Computed values

## tetragonal BaO2 (I4/mmm)
GW (G0W0 from r2SCAN) results
calculated smallest direct band-gap energy E_g,dir: 4.71 eV
spectral weight of the quasiparticle peak at the VBM: 0.77
quasiparticle residue at the bottom of the conduction band: 0.86
calculated band gap in the presence of spin-orbit coupling: 4.71 eV
calculated direct gap E_g,dir with spin-orbit coupling included: 4.71 eV

## ZnLiH3 (P2_1/m)
HSE results
calculated smallest direct band-gap energy E_g,dir: 4.55 eV
calculated band gap in the presence of spin-orbit coupling: 4.54 eV

## ordered Ba0.8Ca0.2Te (R-3m)
HSE results
calculated smallest direct band-gap energy E_g,dir: 2.75 eV
calculated band gap in the presence of spin-orbit coupling: 1.93 eV
calculated direct gap E_g,dir with spin-orbit coupling included: 2.48 eV

## InBi3O7 (C222_1)
HSE results
calculated smallest direct band-gap energy E_g,dir: 0.51 eV
calculated band gap in the presence of spin-orbit coupling: 0.39 eV
calculated direct gap E_g,dir with spin-orbit coupling included: 0.50 eV

## PdCs3H7 (P4/mbm)
HSE results
calculated smallest direct band-gap energy E_g,dir: 3.15 eV
calculated band gap in the presence of spin-orbit coupling: 2.99 eV

## Pd4Sr4O11 (Pm)
HSE results
calculated smallest direct band-gap energy E_g,dir: 1.12 eV
calculated band gap in the presence of spin-orbit coupling: 0.88 eV
calculated direct gap E_g,dir with spin-orbit coupling included: 1.11 eV

## TaUCsS6 (P312)
HSE results
calculated smallest direct band-gap energy E_g,dir: 1.93 eV
calculated band gap in the presence of spin-orbit coupling: 1.67 eV
calculated direct gap E_g,dir with spin-orbit coupling included: 1.67 eV

## RbClF4 (I4/mcm)
HSE results
calculated smallest direct band-gap energy E_g,dir: 5.62 eV
calculated band gap in the presence of spin-orbit coupling: 5.53 eV

## double perovskite RuTbSr2O6
HSE results
remark: 4f levels left out
calculated smallest direct band-gap energy E_g,dir: 2.56 eV

## CuCs3Br5 (Ibam)
r2SCAN+rVV10 results
calculated smallest direct band-gap energy E_g,dir: 0.45 eV

## NiK2H6 (Fm-3m)
HSE results
calculated smallest direct band-gap energy E_g,dir: 4.70 eV
calculated band gap in the presence of spin-orbit coupling: 4.55 eV

## InRb3Se3 (C2/m)
r2SCAN+rVV10 results
calculated smallest direct band-gap energy E_g,dir: 2.41 eV